PET-OMat-S (machine-learned potential) predicts that Mo<sub>2</sub>IrCu<sub>2</sub>Pt<sub>3</sub> (Pmm2) has a bulk modulus of 231 GPa.
PET-MAD-S 1.6+D3(BJ) (machine-learned potential) predicts that Ga6Al2Se5S3 (P3m1) has a bulk modulus of 36 GPa.
HSE06+D3(BJ) gives NbSn2Se6 (C2/m) a theoretical band gap of 0.00 eV.
GGA-PBEsol gives Hf<sub>2</sub>C (P-3m1) a volume of 16.1 Å³ per atom.
r²SCAN predicts that Au<sub>4</sub>InSb<sub>3</sub> (Cmmm) (biaxially strained by +1.5% in the (010) plane) has a theoretical band gap of 0.00 eV.
HISS+SOC gives CsCl-type ruthenium aluminide ((110) biaxial strain, ε<sub>∥</sub> = +1.6%, ε<sub>⊥</sub> = 0) a density of states within about 0.2 eV of the Fermi level of 0.576 states/eV per atom, a mean Fermi velocity of 6.742 10⁵ m/s, an energy relative to the unstrained cell of 10.86 meV/atom and a mean in-plane stress, positive in tension of 8.076 GPa.
MACE-MPA-0 (machine-learned potential) predicts that TaNb<sub>3</sub>As<sub>4</sub> (Cm) has a formation energy of -0.61 eV per atom.
GGA-PBEsol predicts that Ta4Ti3W (P4/mmm) has a density of states within about 0.2 eV of the Fermi level of 1.749 states/eV per atom.
HSE predicts that ScAg<sub>5</sub> (C2/m) (biaxially strained by -1% in the (010) plane) has a density of states within about 0.2 eV of the Fermi level of 0.387 states/eV per atom, an energy relative to the unstrained cell of 0.746 meV/atom and a mean in-plane stress, positive in tension of -0.555 GPa.
PET-OMat-S (machine-learned potential) gives TiRu4Ge3 (I4/mmm) a volume of 14.0 Å³ per atom.
PET-MAD-S 1.6 (machine-learned potential) predicts that Au<sub>2</sub>CuZrTe<sub>4</sub> (I-42m) (remark: without LO-TO splitting) has a highest zone-center phonon of 204 cm⁻¹.
PET-OMat-S (machine-learned potential) predicts that CoFe<sub>7</sub>B<sub>4</sub> (Amm2) has a bulk modulus of 232 GPa.
r²SCAN predicts that NaFeP (P4/nmm) (4.5 GPa) has a change in volume of -5.978 %.
rVV10 predicts that SnPtS<sub>4</sub> (P2/m) has a volume of 21.3 Å³ per atom.
DFT-LDA predicts that AgCdPS<sub>4</sub> (I-4) has an electron effective mass of 0.28 electron masses.
GGA-PBEsol gives MnIr<sub>2</sub>Ge (Fm-3m) a density of states within about 0.2 eV of the Fermi level of 0.577 states/eV per atom, a mean Fermi velocity of 3.288 10⁵ m/s, a spin polarisation near the Fermi level of 15.30 % and a largest spin moment on one atom of 3.605 μB.
rev-vdW-DF2 gives SnHfS2Se2 (C2/m) a formation energy of -0.94 eV per atom.
PET-OMat-S (machine-learned potential) predicts that NiRhAl<sub>4</sub> (P3m1) has a lowest optical phonon at the zone centre (negative if imaginary) of 70.33 cm⁻¹.
PET-MAD-S 1.6 (machine-learned potential) gives Pt<sub>2</sub>NiSi<sub>3</sub> (R3m) a volume of 15.4 Å³ per atom.
r²SCAN gives Mn<sub>5</sub>B<sub>3</sub> (I4/mcm) an elastic constant C13 of 117.5 GPa, an elastic constant C33 of 319.2 GPa, an elastic constant C44 of 183.8 GPa, a largest spin moment on one atom of 2.305 μB, a Poisson's ratio (Hill average) of 0.165 and a longitudinal speed of sound in a polycrystal of 7.721 km/s.
HSE12s gives Sr<sub>3</sub>Ca<sub>3</sub>Si<sub>10</sub> (C2) a volume of 23.0 Å³ per atom.
DFT-LDA gives NbSi<sub>2</sub>C<sub>3</sub> (P3m1) (6 GPa) a density of states within about 0.4 eV of the Fermi level of 0.236 states/eV per atom.
r2SCAN+D3(BJ) predicts that tellurium (P2<sub>1</sub>) has an energy relative to the P41 structure of 18.80 meV/atom.
r²SCAN gives CrCo<sub>5</sub> (P4/mmm) a magnetic moment of 1.47 μB per atom.